First-principles data

crystal, space group, method, remark, ΔH_f [eV per atom]
InGa₄As₄Sb, Cm, PET-OMAD-S (machine-learned potential), -, -0.24
KNa3C4N4, Pm, r2SCAN+D4, -, -0.28
In-Co compound In₄Co, I4/mmm, DFT-HSE06, -, 0.24
La2GaAl2Ge, P-6m2, vdW-DF2, doubtful: it includes the strain energy of another functional's geometry, -0.57
lutetium hafnium tantalum oxide LuHfTaO₆, P4₂nm, DFT-PBEsol, -, -3.32
HfCoP, P-6m2, RPA@r2SCAN, doubtful: it includes the strain energy of another functional's geometry, -0.92
lanthanum scandium sulfide LaScS₃, Cmcm, DFT-PBEsol, -, -2.15
BaCu2AlS4, I-42m, PBEsol+D3(BJ), doubtful: it includes the strain energy of another functional's geometry, -1.02